DFT results

crystal  case  functional  remark  result
α-cristobalite SiO2(101) slab terminated with Cl at an areal density of 4.9 nm⁻²  etch step (*O)SiCl3 + HCl(g) → *OH + SiCl4(g) (HCl breaking the last Si-O back bond; once the site has reacted with 2 HCl), cell area 1.63 nm²  HSE06-D3(BJ)//r²SCAN+rVV10 with a ωB97M-V cluster correction  not checked against measurements  binding energy of the reactant to the surface (negative if bound) -0.22 eV; ΔE (separated reactants → separated products) 0.60 eV; relative energy of the adsorbed product state (separated reactants = 0) 0.10 eV; desorption energy of the gas-phase product 0.50 eV
Si(100)-(2×1):H with one H on each dimer atom  etch step (*Si)2SiI2 + I(g) → (*Si)SiI3 + *Si• (I• breaking the Si-Si back bond; once the site has reacted with 1 HI), 1.18 nm² supercell  RPBE//r²SCAN+rVV10  not checked against measurements; without the halogen atom's spin-orbit coupling  initial-state adsorption energy E_ads (negative values indicate binding) -0.15 eV